crystal & case & method & remark & result \\
\hline
isolated neutral Rb–Pb atom pair & lowest electronic state found, head-on collision, by centre-of-mass energy & scalar-relativistic r2SCAN & not checked against measurements & distance of closest approach (at 300 eV) 0.984 Å; distance of closest approach (at 1000 eV) 0.729 Å; distance of closest approach (at 3000 eV) 0.528 Å \\
reaction CH3CC* + O* → CH2CC* + OH* on the Ru(0001) surface & - & RPBE//rev-vdW-DF2 & - & activation barrier from the separately adsorbed reactants 1.57 eV \\